Calculated properties

HSE06 run on PtNi2Sn4 [#166], (0001) surface, 8.9 Å slab (remark: doubtful: it includes the strain energy of another functional's geometry) finished: surface formation energy = 0.99 J m⁻²
PBEsol run on Ti2TaCo3 [#74], (001) surface, 11.8 Å slab finished: vacuum work function = 4.41 eV
r2SCAN+D3(BJ)-ATM+SOC run on SrLa2Ag [#99] finished: formation energy per atom = -0.08 eV/atom
r2SCAN+rVV10 run on W4Cr5 [#139] finished: cell volume per atom = 13.4 A^3/atom
HSE12 run on Ta2V2CN3 [#156] finished: DOS within ~0.2 eV of EF = 0.347 states/eV per atom
SevenNet-0 (machine-learned potential) run on Cu3AgBr2Cl6 [#8] (remark: doubtful: it includes the strain energy of another functional's geometry) finished: formation energy per atom = -0.48 eV/atom
r2SCAN+SOC run on Ta4Nb3V [#123], lead atom occupying a niobium lattice site (Pb_Nb) (14-fold site), 1/12 substitution finished: substitutional energy = 0.48 eV
r2SCAN+D3(BJ) run on wolframite-type GaTaO4 [P2/c], Pt substituting for Ga, 1 in 4 finished: M_tot per cell = 1 μ_B, maximum site-projected spin moment = 0.545 μ_B
WC run on KCuH2 [#122], neutral hydrogen monovacancy (V_H), supercell of 32 atoms finished: M_tot per cell = 0.926 μ_B, maximum site-projected spin moment = 0.048 μ_B
rev-vdW-DF2 run on TiAgAl2 [P4mm], (110) surface, 10.5 Å film (remark: doubtful: it includes the strain energy of another functional's geometry) finished: surface formation energy = 1.38 J m⁻²
EV93 run on SrMg2Zn9 [#12] finished: DOS within ~0.4 eV of EF = 0.291 states/eV per atom
r2SCAN run on Sc2AlN3 [#11], (100) surface, 10.6 Å slab finished: mean distance to the closest neighbouring atom = 2.026 Å, slab thickness between the outermost nuclei = 9.233 Å, shortest nearest-neighbor distance = 1.883 Å